formula	case	theory	longest Al-H bond length in the adsorbate [Å]
AlH3(N(CH3)3) adsorbed on Al-terminated γ-TiAl(110)	-	rev-vdW-DF2	1.96
AlH2(iPr-amd) adsorbed on Co(0001)	iPr-amd: N,N'-diisopropylacetamidinate	rev-vdW-DF2	1.86
surface species AlH2(pentane-2,4-dionato) on aluminum/rhodium-terminated RhAl(110)	acac: acetylacetonate	rev-vdW-DF2	2.02